Computed values

RPA@r2SCAN gives tetragonal CuNi5Sb2 [I4/mmm] an excess enthalpy over a mechanical mixture of Pm-3m Ni3Sb and Pm-3m Cu3Sb of 12.75 meV per atom.